| formula | space group | case | method | result |
|---|---|---|---|---|
| rhombohedral ScAl(BO₃)₂ (21̄1̄6) surface | R3̄, #148 | top layer O, then B, O, O, O, ScAl and O, from the bulk band edges | r2SCAN | E_vac − E_CBM 2.5 eV |
| beta-YPS (110) surface | C2/m, #12 | top layer 2 O, then Y, from the bulk band edges | HSE06 | E_vac − E_CBM 1.2 eV |
| beta1-Cu₃Al (111) surface | - | top layer half a plane of Cu, then Cu and Al | r2SCAN | isotropic surface stress f (tensile positive) 0.7 N/m |
| tetragonal BaMn₂Bi₂ (101) surface | I4/mmm, #139 | top layer half a plane of Ba, then Mn, from the bulk band edges | r2SCAN+rVV10 | E_vac − E_CBM 2.2 eV |